Within r²SCAN, hexagonal InLiSn [#186] is found to have a density ρ of 5.37 g/cc, an E_coh of 2.68 eV per atom and a N(EF) of 0.07 per eV per atom. double perovskite MnO6Sr2Te [#14] was studied in r²SCAN, where its density ρ equals 5.82 g/cc, its energy above the lowest-energy combination of other phases equals 40 meV atom⁻¹ and its E_coh equals 4.94 eV per atom. rhombohedral Co4Mn4NiSn [#160] was studied in PBE, where its density ρ equals 8.37 g/cc, its E_coh equals 4.39 eV per atom and its N(EF) equals 0.59 per eV per atom. Within r2SCAN+U, trigonal CrF6LiMn [#163] is found to have a density ρ of 3.76 g/cc. Experimentally, CrF6LiMn (trigonal, P321) has a density of 3.64 g/cm³ (pycnometry). Within r²SCAN, Hg2Co3O7 [Cm] is found to have a density ρ of 6.11 g/cc, an energy above the lowest-energy combination of other phases of 39 meV atom⁻¹, an E_coh of 3.84 eV per atom and a N(EF) of 0.17 per eV per atom. Within r²SCAN, tetragonal GeO6Sr2Ti [#123] is found to have a density ρ of 5.67 g/cc, an energy above the lowest-energy combination of other phases of 31 meV atom⁻¹ and an E_coh of 5.88 eV per atom. Within r²SCAN, hexagonal BIr4La [#191] (non-spin-polarized) is found to have a density ρ of 15.95 g/cc, an E_coh of 6.97 eV per atom and a N(EF) of 0.63 per eV per atom. Within r²SCAN, tetragonal Co3NbRh4 [#123] is found to have a density ρ of 10.60 g/cc, an E_coh of 5.47 eV per atom and a N(EF) of 0.685 per eV per atom. K2Fe3O6 [P-1] was studied in r2SCAN+U, where its density ρ equals 3.89 g/cc. Within r2SCAN+U, rhombohedral Cl6MnZr [#148] is found to have a density ρ of 3.00 g/cc. Within r2SCAN+rVV10, orthorhombic FeSe [#62] is found to have a density ρ of 6.68 g/cc, an energy above the lowest-energy combination of other phases of 89 meV atom⁻¹, an E_coh of 4.11 eV per atom and a N(EF) of 0.11 per eV per atom. Experimentally, FeSe (P4/nmm) has a density of 6.7 g/cm³ (300 K) and a cohesive energy of 707 kJ/mol (heats of formation). Within r2SCAN+rVV10, orthorhombic BaMg3Te4 [#40] is found to have a density ρ of 4.23 g/cc, an energy above the lowest-energy combination of other phases of 65 meV atom⁻¹ and an E_coh of 3.45 eV per atom. Within PBE, monoclinic Cl4Cs3GdI2 [#15] is found to have a density ρ of 3.19 g/cc, an energy above the lowest-energy combination of other phases of 17 meV atom⁻¹ and an E_coh of 3.40 eV per atom. monoclinic BaO2Zn [#15] (non-spin-polarized) was studied in r2SCAN+U, where its density ρ equals 5.88 g/cc. Within r²SCAN, tetragonal HMgPSr [#129] is found to have a density ρ of 3.04 g/cc, an energy above the lowest-energy combination of other phases of 16 meV atom⁻¹ and an E_coh of 3.26 eV per atom. rhombohedral Al(SeO3)Br·6H2O [#146] was studied in r²SCAN, where its density ρ equals 2.40 g/cc, its energy above the lowest-energy combination of other phases equals 39 meV atom⁻¹ and its E_coh equals 3.73 eV per atom. rhombohedral InPrTe2 [#166] was studied in PBE, where its density ρ equals 5.80 g/cc, its energy above the lowest-energy combination of other phases equals 8 meV atom⁻¹ and its N(EF) equals 0.01 per eV per atom. trigonal C6FeN6Ni2 [#162] was studied in r2SCAN+rVV10, where its density ρ equals 3.03 g/cc, its energy above the lowest-energy combination of other phases equals 293 meV atom⁻¹ and its E_coh equals 5.74 eV per atom. In the lab, C6FeN6Ni2 (phase not stated) shows a density of 1.892 g/cm³. Within r2SCAN+rVV10, Cs2ScAlS4 [C2] is found to have a density ρ of 3.03 g/cc, an energy above the lowest-energy combination of other phases of 73 meV atom⁻¹ and an E_coh of 4.43 eV per atom. Within r²SCAN, KAgF2 [Fd-3m] is found to have a density ρ of 4.63 g/cc and an E_coh of 3.39 eV per atom. Within r²SCAN, hexagonal B4Rh3Ru [#187] is found to have a density ρ of 9.28 g/cc, an energy above the lowest-energy combination of other phases of 24 meV atom⁻¹, an E_coh of 6.31 eV per atom and a N(EF) of 0.18 per eV per atom. monoclinic Ca2FeO6Tc [#14] was studied in r²SCAN, where its density ρ equals 4.88 g/cc, its energy above the lowest-energy combination of other phases equals 25 meV atom⁻¹, its E_coh equals 5.58 eV per atom and its N(EF) equals 0.09 per eV per atom. Within r2SCAN+D4, příbramite (CuSbSe2) [Pnma] is found to have a density ρ of 6.06 g/cc and an energy above the lowest-energy combination of other phases of 85 meV atom⁻¹. monoclinic N2Na2O8Ti5 [#8] was studied in r2SCAN+rVV10, where its density ρ equals 3.57 g/cc, its energy above the lowest-energy combination of other phases equals 59 meV atom⁻¹ and its E_coh equals 6.25 eV per atom.